DFT results

| compound | space group | functional | result |
|---|---|---|---|
| Na2NpSnSe4 | P2/m, no. 10 | r2SCAN+rVV10 | size of the spin moment per neptunium atom with spin-orbit interaction included 2.96 μB |
| MnSnF6 | R-3, no. 148 | r2SCAN+U | size of the spin moment per manganese atom with spin-orbit interaction included 4.27 μB |
| Sr2FeSbO6 | C2/m | r2SCAN+U | size of the spin moment per iron atom with spin-orbit interaction included 4.01 μB |
| RbTl2MnBr6 | P1, no. 1 | r2SCAN+U+rVV10 | size of the spin moment per manganese atom with spin-orbit interaction included 4.02 μB; total spin magnetization with SOC 4.01 μB per formula unit |
| MnAu4 | Immm | r²SCAN | size of the spin moment per manganese atom with spin-orbit interaction included 4.21 μB; total spin magnetization with SOC 4.30 μB per formula unit |
| Mn2UNpO8 | Cmmm | r2SCAN+U | size of the spin moment per manganese atom with spin-orbit interaction included 4.08 μB; size of the spin moment per uranium atom with spin-orbit interaction included 0.18 μB; size of the spin moment per neptunium atom with spin-orbit interaction included 1.11 μB; total spin magnetization with SOC 10.91 μB per formula unit |
| MnPd6Pt5 | Cmmm, no. 65 | r²SCAN | size of the spin moment per manganese atom with spin-orbit interaction included 4.11 μB; size of the spin moment per palladium atom with spin-orbit interaction included 0.11 μB |
| PbBi2Fe2TiO9 | Cmm2, no. 35 | r2SCAN+U | size of the spin moment per iron atom with spin-orbit interaction included 3.76 μB |
| TaMnAl | Imma, no. 74 | r²SCAN | size of the spin moment per manganese atom with spin-orbit interaction included 2.92 μB |
| ZnNiHfO4 | Imma | r2SCAN+U | size of the spin moment per nickel atom with spin-orbit interaction included 1.69 μB |
| CePuI4 | Imma | r2SCAN+U | size of the spin moment per cerium atom with spin-orbit interaction included 1.48 μB; size of the spin moment per plutonium atom with spin-orbit interaction included 5.45 μB; total spin magnetization with SOC 7.87 μB per formula unit |
| Au2Cl3 | Fdd2, no. 43 | r2SCAN+rVV10 | size of the spin moment per gold atom with spin-orbit interaction included 0.22 μB |
| Tl3Cu2MgF9 | Pmm2, no. 25 | r2SCAN+U | size of the spin moment per copper atom with spin-orbit interaction included 0.82 μB |
| CaGd2Te4 | P2/m | r2SCAN+rVV10 | size of the spin moment per gadolinium atom with spin-orbit interaction included 7.00 μB |
| Gd2BiI2 | P-3m1, no. 164 | r2SCAN+rVV10 | size of the spin moment per gadolinium atom with spin-orbit interaction included 7.10 μB |
| VSiTe3 | P-1, no. 2 | r2SCAN+rVV10 | size of the spin moment per vanadium atom with spin-orbit interaction included 2.14 μB; total spin magnetization with SOC 2.10 μB per formula unit |